Relaxed structures from a DFT study of the reaction Ti(NMe2)4 → Ti(NMe2)3* + NMe2* (dissociative adsorption) on bare monoclinic ZrO2(-111)

They can include metastable forms, forms that only their symmetry keeps from distorting, and reference structures, such as a clean host or a free molecule. Many lattices were held, and may come from another functional. Learned potentials proposed many of the starting structures, and made any amorphous part.

A slab (8 C, 24 H, 4 N, 72 O, 1 Ti and 36 Zr atoms), relaxed in r2SCAN+rVV10 with the first 36 atoms held:
145
Lattice="11.9703 0 0 -4.9808 11.1149 0 0 0 27.5" pbc="T T F"
O 8.003 3.232 6
O 2.352 6.937 6
O -3.298 10.642 6
O 10.682 0.442 6.446
O 5.031 4.147 6.446
O -0.619 7.852 6.446
O 4.436 0.532 6.537
O -1.214 4.237 6.537
O 5.106 7.942 6.537
O 8.232 0.659 6.926
Zr 9.528 2.347 6.899
O 2.582 4.364 6.926
Zr 3.877 6.052 6.899
O -3.069 8.069 6.926
Zr -1.773 9.757 6.899
O 1.8 2.027 7.142
O 8.12 5.732 7.142
O 2.47 9.437 7.142
Zr 3.832 2.599 7.155
Zr -1.819 6.304 7.155
Zr 4.501 10.009 7.155
Zr 6.307 0.128 7.431
Zr 0.589 0.353 7.428
Zr 0.657 3.833 7.431
Zr 6.909 4.058 7.428
Zr 6.976 7.538 7.431
Zr 1.258 7.763 7.428
O 5.876 2.143 7.948
O 0.226 5.848 7.948
O 6.546 9.553 7.948
O -0.562 2.257 8.149
O 5.758 5.962 8.149
O 0.108 9.667 8.149
O 8.593 3.098 8.498
O 2.943 6.803 8.498
O -2.708 10.508 8.498
O 3.781 2.949 9.132
O -1.885 6.675 9.136
O 4.449 10.36 9.143
O 6.692 0.215 9.515
O 1.037 3.905 9.51
O 7.371 7.63 9.519
O 0.246 0.291 9.741
O 6.571 4.013 9.736
O 0.91 7.729 9.737
Zr 5.548 2.068 10.046
Zr -0.128 5.79 10.065
Zr 6.221 9.472 10.056
O 4.247 0.476 10.224
O -1.4 4.165 10.192
O 4.926 7.885 10.2
Zr -0.276 2.284 10.278
Zr 6.051 6.004 10.289
Zr 0.394 9.714 10.331
Zr 8.622 3.608 10.514
Zr 2.965 7.318 10.502
Zr -2.683 11.003 10.519
O 9.734 1.715 10.588
O 4.101 5.435 10.604
O -1.559 9.144 10.636
Zr 2.797 3.844 10.727
Zr 8.453 0.125 10.753
Zr -2.826 7.525 10.796
O 1.786 1.878 11.075
O 8.096 5.6 11.099
O 2.454 9.304 11.072
O 1.669 5.697 11.24
O 7.298 1.973 11.297
O -4.002 9.389 11.341
O 4.583 2.969 11.649
O -1.135 6.607 11.653
O 5.231 10.349 11.679
O -0.278 2.748 12.302
O 6.079 6.523 12.316
O 0.455 10.257 12.355
O 8.909 3.622 12.644
O 3.276 7.372 12.662
O -2.388 11.041 12.717
O 2.448 3.8 12.802
O 8.105 0.038 12.869
O -3.149 7.483 12.935
Zr 1.402 1.861 13.346
Zr 2.021 5.778 13.326
O 0.85 7.574 13.298
Zr 2.074 9.222 13.319
Zr 7.688 2.056 13.371
Zr 7.77 5.546 13.378
Zr -3.624 9.472 13.43
Zr 4.525 3.376 13.608
O 0.216 0.166 13.682
O 6.564 3.871 13.662
O 0.096 5.196 13.722
Zr 5.159 10.706 13.659
Zr -1.103 6.983 13.755
O 5.785 1.518 13.935
Zr -1.207 3.553 13.89
Zr 5.136 7.257 13.908
O 6.413 8.953 13.905
Zr -0.606 11.097 13.957
O 3.304 1.873 14.234
O 3.931 5.367 14.235
O 9.543 1.649 14.287
O -2.353 5.392 14.363
O -1.729 9.104 14.437
O 3.941 9.165 14.388
O 0.343 2.693 14.802
O 6.662 6.367 14.818
O 0.85 9.765 14.91
H 1.937 7.398 15.485
H 1.489 5.649 15.713
N -0.122 7.029 15.89
H 1.898 0.104 16.014
C 1.286 6.7 16.024
H -3.624 9.308 15.961
N 4.017 0.109 16.205
H -0.56 5.031 16.447
Ti -0.484 9.145 16.367
H 2.579 1.628 16.549
H 4.847 2.039 16.49
C 2.689 0.541 16.633
H 6.014 0.698 16.563
H 8.116 7.658 16.564
H 2.489 9.152 16.643
H -1.888 6.18 16.713
C 4.999 0.998 16.824
C -0.808 6.06 16.758
C -3.502 8.666 16.836
H 1.617 6.735 17.072
N -2.135 8.672 17.313
H 7.777 9.064 17.596
H 2.486 0.241 17.672
C 2.192 9.403 17.66
H -0.48 6.16 17.802
N 0.75 9.365 17.827
H 4.9 0.999 17.918
H 2.578 10.413 17.875
H 2.692 8.713 18.358
C -2.145 8.089 18.648
H -2.699 7.138 18.656
H -1.14 7.888 19.011
C 0.402 9.832 19.156
H -0.661 10.061 19.237
H -2.648 8.757 19.367
H 0.961 10.747 19.399
H 0.656 9.089 19.929

A slab (8 C, 24 H, 4 N, 72 O, 1 Ti and 36 Zr atoms), relaxed in r2SCAN+rVV10 with the first 36 atoms held:
145
Lattice="11.9703 0 0 -4.9808 11.1149 0 0 0 27.5" pbc="T T F"
O 8.003 3.232 6
O 2.352 6.937 6
O -3.298 10.642 6
O 10.682 0.442 6.446
O 5.031 4.147 6.446
O -0.619 7.852 6.446
O 4.436 0.532 6.537
O -1.214 4.237 6.537
O 5.106 7.942 6.537
O 8.232 0.659 6.926
Zr 9.528 2.347 6.899
O 2.582 4.364 6.926
Zr 3.877 6.052 6.899
O -3.069 8.069 6.926
Zr -1.773 9.757 6.899
O 1.8 2.027 7.142
O 8.12 5.732 7.142
O 2.47 9.437 7.142
Zr 3.832 2.599 7.155
Zr -1.819 6.304 7.155
Zr 4.501 10.009 7.155
Zr 6.307 0.128 7.431
Zr 0.589 0.353 7.428
Zr 0.657 3.833 7.431
Zr 6.909 4.058 7.428
Zr 6.976 7.538 7.431
Zr 1.258 7.763 7.428
O 5.876 2.143 7.948
O 0.226 5.848 7.948
O 6.546 9.553 7.948
O -0.562 2.257 8.149
O 5.758 5.962 8.149
O 0.108 9.667 8.149
O 8.593 3.098 8.498
O 2.943 6.803 8.498
O -2.708 10.508 8.498
O 3.783 2.956 9.134
O -1.878 6.678 9.139
O 4.449 10.37 9.14
O 6.696 0.218 9.517
O 1.039 3.916 9.508
O 7.371 7.627 9.517
O 0.241 0.298 9.739
O 6.568 4.01 9.739
O 0.914 7.727 9.742
Zr 5.549 2.069 10.049
Zr 6.218 9.472 10.048
Zr -0.13 5.792 10.073
O 4.248 0.477 10.201
O -1.409 4.172 10.178
O 4.922 7.883 10.187
Zr -0.276 2.297 10.274
Zr 6.054 6.006 10.29
Zr 0.386 9.715 10.324
Zr 8.618 3.61 10.521
Zr 2.969 7.306 10.5
Zr -2.683 11.016 10.511
O 9.742 1.721 10.612
O 4.103 5.43 10.605
O -1.559 9.149 10.632
Zr 2.797 3.84 10.733
Zr 8.457 0.136 10.753
Zr -2.82 7.52 10.798
O 1.778 1.894 11.056
O 8.098 5.595 11.088
O 2.457 9.305 11.068
O 7.295 1.975 11.31
O 1.666 5.685 11.261
O -4 9.39 11.311
O 4.573 2.944 11.664
O -1.115 6.618 11.677
O 5.222 10.332 11.676
O -0.246 2.844 12.286
O 6.089 6.543 12.311
O 0.443 10.263 12.351
O 3.289 7.361 12.645
O 8.904 3.635 12.659
O -2.389 11.084 12.676
O 2.461 3.785 12.823
O 8.108 0.046 12.867
O -3.183 7.47 12.911
Zr 1.411 1.873 13.331
Zr 2.026 5.775 13.342
O 0.88 7.588 13.326
Zr 2.129 9.206 13.26
Zr 7.68 2.058 13.392
Zr 7.786 5.552 13.378
Zr -3.634 9.485 13.373
O 0.199 0.192 13.585
Zr 4.52 3.341 13.63
O 6.548 3.868 13.646
Zr 5.172 10.72 13.652
Zr -1.096 7.06 13.795
Zr -1.191 3.582 13.889
O 0.129 5.246 13.871
Zr 5.153 7.257 13.914
O 5.771 1.511 13.991
O 6.434 8.976 13.975
Zr -0.62 11.034 13.954
O 3.926 5.367 14.248
O -1.759 9.12 14.246
O 9.562 1.661 14.264
O 3.292 1.82 14.286
O 3.956 9.147 14.347
O -2.334 5.426 14.361
O 0.334 2.671 14.794
O 6.672 6.36 14.816
O 0.95 9.841 14.87
H 1.965 7.403 15.642
H 2.766 10.892 15.573
H 1.779 0.251 15.865
H 1.255 5.767 15.919
N -0.134 7.395 15.966
C 1.196 6.839 16.192
H -2.824 9.679 16.331
N -1.157 11.002 16.345
C -2.587 10.728 16.524
C 7.722 0.152 16.59
H 7.599 1.253 16.566
H -1.087 5.583 16.562
H 5.107 1.532 16.708
H 3.369 1.921 16.706
H -2.082 7.034 16.732
Ti 0.208 9.541 16.654
C -1.06 6.649 16.833
C 4.118 1.175 16.998
H 3.725 11.082 17.054
H 1.491 6.877 17.251
N 1.671 10.648 17.343
H -2.904 10.971 17.546
H -0.777 6.718 17.888
H 4.094 1.069 18.091
N -0.15 8.931 18.483
H -2.242 9.221 18.487
C 6.716 0.067 18.694
H 6.732 1.168 18.662
H 1.848 8.424 18.91
C -1.431 8.934 19.156
H 2.657 10.871 19.212
C 0.849 8.34 19.348
H 0.877 10.874 19.287
H 0.644 7.273 19.54
H -1.681 7.94 19.56
H -1.433 9.634 20.01
H 0.873 8.835 20.333

A slab (8 C, 24 H, 4 N, 72 O, 1 Ti and 36 Zr atoms), relaxed in r2SCAN+rVV10 with the first 36 atoms held:
145
Lattice="11.9703 0 0 -4.9808 11.1149 0 0 0 27.5" pbc="T T F"
O 8.003 3.232 6
O 2.352 6.937 6
O -3.298 10.642 6
O 10.682 0.442 6.446
O 5.031 4.147 6.446
O -0.619 7.852 6.446
O 4.436 0.532 6.537
O -1.214 4.237 6.537
O 5.106 7.942 6.537
O 8.232 0.659 6.926
Zr 9.528 2.347 6.899
O 2.582 4.364 6.926
Zr 3.877 6.052 6.899
O -3.069 8.069 6.926
Zr -1.773 9.757 6.899
O 1.8 2.027 7.142
O 8.12 5.732 7.142
O 2.47 9.437 7.142
Zr 3.832 2.599 7.155
Zr -1.819 6.304 7.155
Zr 4.501 10.009 7.155
Zr 6.307 0.128 7.431
Zr 0.589 0.353 7.428
Zr 0.657 3.833 7.431
Zr 6.909 4.058 7.428
Zr 6.976 7.538 7.431
Zr 1.258 7.763 7.428
O 5.876 2.143 7.948
O 0.226 5.848 7.948
O 6.546 9.553 7.948
O -0.562 2.257 8.149
O 5.758 5.962 8.149
O 0.108 9.667 8.149
O 8.593 3.098 8.498
O 2.943 6.803 8.498
O -2.708 10.508 8.498
O 3.778 2.949 9.136
O -1.886 6.675 9.141
O 4.445 10.356 9.143
O 6.695 0.209 9.518
O 1.038 3.92 9.512
O 7.372 7.624 9.52
O 0.238 0.291 9.742
O 6.57 4.013 9.741
O 0.921 7.734 9.74
Zr 5.546 2.07 10.047
Zr 6.229 9.464 10.048
Zr -0.141 5.797 10.084
O 4.261 0.473 10.237
O -1.412 4.167 10.184
O 4.923 7.883 10.199
Zr -0.276 2.294 10.27
Zr 6.057 6.01 10.29
Zr 0.384 9.712 10.336
Zr 8.617 3.606 10.516
Zr 2.971 7.303 10.493
Zr -2.686 11.012 10.508
O 9.734 1.714 10.596
O 4.096 5.434 10.595
O -1.56 9.153 10.62
Zr 2.791 3.843 10.735
Zr 8.458 0.13 10.752
Zr -2.794 7.506 10.828
O 1.779 1.894 11.044
O 8.097 5.599 11.103
O 2.448 9.3 11.095
O 7.284 1.962 11.306
O 1.661 5.703 11.28
O -3.992 9.38 11.32
O 4.573 2.96 11.657
O -1.094 6.635 11.67
O 5.228 10.333 11.673
O -0.254 2.811 12.277
O 6.069 6.524 12.317
O 0.418 10.165 12.416
O 8.876 3.607 12.632
O 3.263 7.372 12.65
O -2.39 11.095 12.657
O 2.457 3.776 12.824
O 8.103 0.036 12.873
O -3.158 7.463 12.968
Zr 1.4 1.873 13.33
Zr 2.162 9.177 13.281
Zr 7.672 2.05 13.379
Zr 7.773 5.528 13.376
Zr 2.006 5.775 13.359
Zr -3.625 9.489 13.384
O 0.215 0.177 13.633
Zr 4.507 3.332 13.623
Zr 5.185 10.714 13.644
O 6.537 3.856 13.668
O 0.922 7.589 13.672
O 0.108 5.223 13.82
O 5.738 1.507 13.933
Zr -1.207 3.563 13.877
Zr -1.13 7.029 13.946
Zr 5.154 7.249 13.924
O 6.429 8.959 13.95
Zr -0.658 11.038 13.957
O 9.602 1.656 14.209
O 3.276 1.804 14.286
O -2.384 5.327 14.348
O 3.898 5.368 14.261
O -1.782 9.221 14.306
O 3.961 9.162 14.386
O 0.335 2.675 14.791
O 6.656 6.349 14.824
O 1.113 9.994 14.973
H 7.816 0.612 15.494
N -0.814 6.99 16.022
H 1.211 6.468 16.202
H 7.496 2.198 16.288
H -2.879 7.375 16.268
C 7.792 1.141 16.447
H -3.049 10.895 16.374
N 4.028 0.113 16.494
H 4.828 2.063 16.622
H 0.087 5.136 16.561
C 0.235 6.23 16.65
H 3.051 1.979 16.696
H -2.075 9.448 16.709
Ti 0.724 10.2 16.736
H 8.823 1.158 16.829
C -2.04 6.89 16.786
H -2.349 5.841 16.942
C -2.164 10.516 16.913
C 3.981 1.488 17.004
N 6.901 0.437 17.327
H 2.881 8.595 17.458
H 0.314 6.462 17.721
H -1.945 7.361 17.779
H -2.358 10.671 17.984
H 4.032 1.496 18.102
N 0.947 8.974 18.181
C 2.262 8.397 18.342
H 2.224 7.306 18.478
C 7.022 0.865 18.703
H 6.753 1.928 18.812
H 8.053 0.75 19.071
H 2.782 8.826 19.215
H -0.868 9.3 19.182
H 6.36 0.283 19.349
C 0.096 8.802 19.33
H -0.115 7.739 19.53
H 0.556 9.217 20.243

A slab (8 C, 24 H, 4 N, 72 O, 1 Ti and 36 Zr atoms), relaxed in r2SCAN+rVV10 with the first 36 atoms held:
145
Lattice="11.9703 0 0 -4.9808 11.1149 0 0 0 27.5" pbc="T T F"
O 8.003 3.232 6
O 2.352 6.937 6
O -3.298 10.642 6
O 10.682 0.442 6.446
O 5.031 4.147 6.446
O -0.619 7.852 6.446
O 4.436 0.532 6.537
O -1.214 4.237 6.537
O 5.106 7.942 6.537
O 8.232 0.659 6.926
Zr 9.528 2.347 6.899
O 2.582 4.364 6.926
Zr 3.877 6.052 6.899
O -3.069 8.069 6.926
Zr -1.773 9.757 6.899
O 1.8 2.027 7.142
O 8.12 5.732 7.142
O 2.47 9.437 7.142
Zr 3.832 2.599 7.155
Zr -1.819 6.304 7.155
Zr 4.501 10.009 7.155
Zr 6.307 0.128 7.431
Zr 0.589 0.353 7.428
Zr 0.657 3.833 7.431
Zr 6.909 4.058 7.428
Zr 6.976 7.538 7.431
Zr 1.258 7.763 7.428
O 5.876 2.143 7.948
O 0.226 5.848 7.948
O 6.546 9.553 7.948
O -0.562 2.257 8.149
O 5.758 5.962 8.149
O 0.108 9.667 8.149
O 8.593 3.098 8.498
O 2.943 6.803 8.498
O -2.708 10.508 8.498
O 3.778 2.949 9.136
O -1.886 6.673 9.142
O 4.445 10.354 9.143
O 6.694 0.208 9.518
O 1.037 3.92 9.512
O 7.372 7.624 9.521
O 0.238 0.29 9.742
O 6.569 4.012 9.74
O 0.922 7.735 9.739
Zr 5.545 2.07 10.046
Zr 6.229 9.463 10.048
Zr -0.141 5.798 10.085
O 4.261 0.473 10.238
O -1.411 4.167 10.187
O 4.923 7.883 10.199
Zr -0.276 2.294 10.27
Zr 6.057 6.009 10.289
Zr 0.384 9.711 10.337
Zr 8.616 3.605 10.516
Zr 2.971 7.303 10.493
Zr -2.686 11.011 10.508
O 9.733 1.713 10.593
O 4.095 5.434 10.595
O -1.56 9.153 10.618
Zr 2.79 3.844 10.736
Zr 8.458 0.13 10.751
Zr -2.794 7.506 10.829
O 1.778 1.894 11.044
O 8.097 5.597 11.102
O 2.448 9.299 11.096
O 7.283 1.96 11.305
O 1.661 5.704 11.28
O -3.992 9.379 11.321
O 4.572 2.96 11.656
O -1.092 6.639 11.671
O 5.229 10.333 11.673
O -0.258 2.801 12.279
O 6.067 6.521 12.317
O 0.418 10.162 12.418
O 8.876 3.602 12.632
O 3.261 7.373 12.651
O -2.392 11.093 12.657
O 2.455 3.776 12.824
O 8.103 0.035 12.871
O -3.162 7.459 12.967
Zr 1.399 1.87 13.33
Zr 2.162 9.179 13.283
Zr 7.67 2.048 13.378
Zr 7.773 5.525 13.374
Zr 2.006 5.776 13.36
Zr -3.624 9.485 13.383
O 0.217 0.174 13.64
Zr 4.505 3.332 13.621
Zr 5.186 10.712 13.643
O 6.535 3.855 13.663
O 0.923 7.593 13.686
O 0.106 5.219 13.806
O 5.736 1.509 13.934
Zr -1.207 3.56 13.877
Zr -1.13 7.023 13.949
Zr 5.154 7.247 13.924
O 6.43 8.955 13.948
Zr -0.661 11.037 13.958
O 9.599 1.65 14.213
O 3.276 1.802 14.284
O 9.583 5.322 14.345
O 3.897 5.367 14.262
O -1.774 9.212 14.294
O 3.963 9.161 14.388
O 0.335 2.674 14.791
O 6.655 6.346 14.825
O 1.134 10.027 14.976
H 7.88 0.761 15.582
N -0.802 6.955 16.023
H 1.243 6.506 16.154
H 7.401 2.345 16.295
H -2.872 7.271 16.319
H -3.046 10.704 16.405
N 4.002 0.08 16.492
C 7.747 1.313 16.513
H 4.669 2.078 16.648
H 0.175 5.139 16.553
C 0.288 6.237 16.63
H 2.902 1.879 16.692
H -1.958 9.333 16.706
Ti 0.758 10.272 16.733
C -2.007 6.807 16.812
C -2.125 10.389 16.924
C 3.856 1.445 17.011
H 8.746 1.402 16.966
H -2.278 5.746 16.963
H 2.91 8.698 17.23
N 6.837 0.58 17.348
H 0.389 6.483 17.697
H -1.903 7.27 17.809
H -2.311 10.52 18
H 3.888 1.445 18.11
N 1.033 9.004 18.125
C 2.374 8.463 18.161
H 2.379 7.368 18.268
C 6.858 1.015 18.728
H 6.557 2.071 18.814
H 2.957 8.887 18.995
H 7.862 0.922 19.167
H 6.166 0.421 19.332
C 0.281 8.789 19.333
H -0.7 9.272 19.273
H 0.104 7.718 19.522
H 0.805 9.192 20.217

A slab (8 C, 24 H, 4 N, 72 O, 1 Ti and 36 Zr atoms), relaxed in r2SCAN+rVV10 with the first 36 atoms held:
145
Lattice="11.9703 0 0 -4.9808 11.1149 0 0 0 27.5" pbc="T T F"
O 8.003 3.232 6
O 2.352 6.937 6
O -3.298 10.642 6
O 10.682 0.442 6.446
O 5.031 4.147 6.446
O -0.619 7.852 6.446
O 4.436 0.532 6.537
O -1.214 4.237 6.537
O 5.106 7.942 6.537
O 8.232 0.659 6.926
Zr 9.528 2.347 6.899
O 2.582 4.364 6.926
Zr 3.877 6.052 6.899
O -3.069 8.069 6.926
Zr -1.773 9.757 6.899
O 1.8 2.027 7.142
O 8.12 5.732 7.142
O 2.47 9.437 7.142
Zr 3.832 2.599 7.155
Zr -1.819 6.304 7.155
Zr 4.501 10.009 7.155
Zr 6.307 0.128 7.431
Zr 0.589 0.353 7.428
Zr 0.657 3.833 7.431
Zr 6.909 4.058 7.428
Zr 6.976 7.538 7.431
Zr 1.258 7.763 7.428
O 5.876 2.143 7.948
O 0.226 5.848 7.948
O 6.546 9.553 7.948
O -0.562 2.257 8.149
O 5.758 5.962 8.149
O 0.108 9.667 8.149
O 8.593 3.098 8.498
O 2.943 6.803 8.498
O -2.708 10.508 8.498
O 3.781 2.951 9.132
O -1.885 6.677 9.135
O 4.449 10.361 9.143
O 6.692 0.215 9.515
O 1.038 3.906 9.51
O 7.372 7.632 9.519
O 0.247 0.291 9.742
O 6.571 4.013 9.736
O 0.912 7.731 9.736
Zr 5.547 2.069 10.045
Zr -0.127 5.79 10.063
Zr 6.222 9.472 10.057
O 4.247 0.476 10.222
O -1.4 4.165 10.191
O 4.925 7.885 10.193
Zr -0.275 2.285 10.276
Zr 6.05 6.006 10.287
Zr 0.394 9.715 10.332
Zr 8.623 3.607 10.513
Zr 2.966 7.32 10.501
Zr -2.682 11.003 10.521
O 9.735 1.714 10.589
O 4.103 5.436 10.607
O -1.559 9.146 10.634
Zr 2.797 3.845 10.727
Zr 8.453 0.125 10.753
Zr -2.827 7.527 10.795
O 1.788 1.879 11.073
O 8.095 5.6 11.096
O 2.454 9.304 11.075
O 1.67 5.7 11.239
O 7.296 1.972 11.298
O -4.001 9.389 11.345
O 4.581 2.965 11.65
O -1.134 6.61 11.648
O 5.228 10.342 11.68
O -0.277 2.75 12.298
O 6.081 6.54 12.312
O 0.454 10.257 12.358
O 8.909 3.62 12.642
O 3.275 7.374 12.661
O -2.385 11.044 12.72
O 2.449 3.802 12.803
O 8.103 0.04 12.869
O -3.152 7.481 12.932
Zr 1.404 1.862 13.341
Zr 2.021 5.781 13.327
O 0.852 7.576 13.319
Zr 2.079 9.221 13.318
Zr 7.687 2.056 13.37
Zr 7.767 5.546 13.37
Zr -3.622 9.475 13.436
Zr 4.524 3.381 13.608
O 6.559 3.873 13.641
O 0.213 0.172 13.659
O 0.094 5.191 13.706
Zr -1.108 6.975 13.749
Zr 5.162 10.712 13.659
Zr -1.207 3.552 13.887
Zr 5.139 7.263 13.909
O 6.423 8.961 13.937
O 5.791 1.523 13.965
Zr -0.604 11.1 13.963
O 3.308 1.876 14.233
O 3.932 5.371 14.234
O 9.542 1.649 14.287
O -2.357 5.388 14.36
O -1.734 9.093 14.434
O 3.944 9.169 14.38
O 0.344 2.693 14.797
O 6.661 6.363 14.812
O 0.85 9.783 14.913
H 1.881 7.449 15.548
H 1.481 5.674 15.683
N -0.176 6.996 15.892
H -3.175 7.631 15.912
C 1.242 6.705 16.036
H -3.116 10.894 16.023
N 3.957 0.07 16.209
H 2.354 1.459 16.302
Ti -0.474 9.13 16.358
H -0.543 5.005 16.52
C 2.582 0.418 16.554
H 5.89 0.812 16.63
H 4.608 2.04 16.643
H -1.925 6.093 16.712
H 7.869 8.898 16.741
H 2.299 10.222 16.651
C -0.844 6.034 16.785
C 4.85 0.996 16.902
C -3.31 8.135 16.87
H 1.554 6.694 17.089
N -2.088 8.714 17.379
H 2.39 0.284 17.625
H 8.247 7.382 17.559
C 2.17 9.753 17.626
H 2.947 8.979 17.735
H -0.553 6.193 17.832
N 0.846 9.171 17.755
H 4.756 0.897 17.995
H 2.35 10.501 18.415
C -2.315 9.183 18.734
H -3.254 9.754 18.805
C 0.748 8.48 19.026
H 1.579 7.766 19.147
H -0.186 7.928 19.112
H -1.505 9.829 19.078
H -2.408 8.34 19.44
H 0.814 9.185 19.871

A slab (8 C, 24 H, 4 N, 72 O, 1 Ti and 36 Zr atoms), relaxed in r2SCAN+rVV10 with the first 36 atoms held:
145
Lattice="11.9703 0 0 -4.9808 11.1149 0 0 0 27.5" pbc="T T F"
O 8.003 3.232 6
O 2.352 6.937 6
O -3.298 10.642 6
O 10.682 0.442 6.446
O 5.031 4.147 6.446
O -0.619 7.852 6.446
O 4.436 0.532 6.537
O -1.214 4.237 6.537
O 5.106 7.942 6.537
O 8.232 0.659 6.926
Zr 9.528 2.347 6.899
O 2.582 4.364 6.926
Zr 3.877 6.052 6.899
O -3.069 8.069 6.926
Zr -1.773 9.757 6.899
O 1.8 2.027 7.142
O 8.12 5.732 7.142
O 2.47 9.437 7.142
Zr 3.832 2.599 7.155
Zr -1.819 6.304 7.155
Zr 4.501 10.009 7.155
Zr 6.307 0.128 7.431
Zr 0.589 0.353 7.428
Zr 0.657 3.833 7.431
Zr 6.909 4.058 7.428
Zr 6.976 7.538 7.431
Zr 1.258 7.763 7.428
O 5.876 2.143 7.948
O 0.226 5.848 7.948
O 6.546 9.553 7.948
O -0.562 2.257 8.149
O 5.758 5.962 8.149
O 0.108 9.667 8.149
O 8.593 3.098 8.498
O 2.943 6.803 8.498
O -2.708 10.508 8.498
O 3.781 2.95 9.132
O -1.884 6.676 9.136
O 4.449 10.36 9.143
O 6.692 0.215 9.515
O 1.038 3.905 9.51
O 7.372 7.631 9.519
O 0.246 0.291 9.741
O 6.571 4.013 9.736
O 0.911 7.73 9.736
Zr 5.548 2.068 10.045
Zr -0.128 5.79 10.064
Zr 6.222 9.472 10.056
O 4.248 0.476 10.223
O -1.4 4.165 10.192
O 4.926 7.885 10.2
Zr -0.275 2.284 10.277
Zr 6.051 6.005 10.288
Zr 0.395 9.714 10.331
Zr 8.623 3.608 10.514
Zr 2.965 7.319 10.502
Zr -2.682 11.003 10.52
O 9.735 1.716 10.588
O 4.101 5.436 10.603
O -1.558 9.145 10.635
Zr 2.797 3.844 10.726
Zr 8.454 0.125 10.754
Zr -2.826 7.525 10.796
O 1.787 1.879 11.074
O 8.096 5.601 11.098
O 2.455 9.304 11.072
O 1.67 5.697 11.239
O 7.298 1.973 11.297
O -4.002 9.388 11.342
O 4.582 2.969 11.648
O -1.136 6.608 11.652
O 5.231 10.35 11.679
O -0.279 2.748 12.301
O 6.078 6.523 12.315
O 0.455 10.257 12.355
O 8.907 3.621 12.643
O 3.275 7.372 12.662
O -2.39 11.041 12.716
O 2.447 3.799 12.803
O 8.105 0.038 12.87
O -3.15 7.483 12.935
Zr 1.402 1.862 13.347
Zr 2.02 5.778 13.325
O 0.85 7.573 13.297
Zr 2.073 9.221 13.32
Zr 7.687 2.056 13.37
Zr 7.768 5.546 13.377
Zr -3.625 9.472 13.431
Zr 4.524 3.375 13.608
O 0.215 0.166 13.685
O 6.562 3.87 13.662
O 0.094 5.195 13.719
Zr 5.159 10.705 13.66
Zr -1.104 6.982 13.753
O 5.784 1.517 13.933
Zr -1.209 3.552 13.889
Zr 5.134 7.257 13.907
O 6.412 8.952 13.905
Zr -0.608 11.095 13.957
O 3.303 1.872 14.236
O 3.93 5.367 14.235
O 9.542 1.65 14.287
O -2.354 5.391 14.362
O -1.729 9.105 14.437
O 3.94 9.164 14.388
O 0.342 2.694 14.801
O 6.662 6.368 14.817
O 0.85 9.762 14.911
H 1.934 7.391 15.486
H 1.483 5.642 15.71
N -0.125 7.025 15.89
H 1.905 0.126 16.026
C 1.282 6.692 16.023
H -3.63 9.345 15.959
N 4.025 0.109 16.206
H -0.566 5.028 16.448
Ti -0.489 9.142 16.366
H 4.875 2.03 16.492
H 8.116 7.672 16.504
C 2.703 0.553 16.642
H 6.03 0.677 16.554
H 2.604 1.642 16.56
H -1.894 6.178 16.71
H 2.476 9.138 16.657
C 5.019 0.986 16.823
C -0.814 6.058 16.757
C -3.51 8.672 16.812
H 1.613 6.724 17.071
N -2.147 8.672 17.301
H 7.76 9.041 17.578
H 2.503 0.254 17.681
C 2.177 9.379 17.675
H -0.487 6.159 17.801
N 0.734 9.352 17.836
H 4.927 0.985 17.917
H 2.571 10.384 17.903
H 2.67 8.678 18.367
H -2.728 7.138 18.637
C -2.169 8.087 18.634
H -1.167 7.88 19.003
C 0.383 9.816 19.165
H -0.679 10.051 19.241
H -2.673 8.755 19.351
H 0.948 10.726 19.414
H 0.629 9.068 19.936
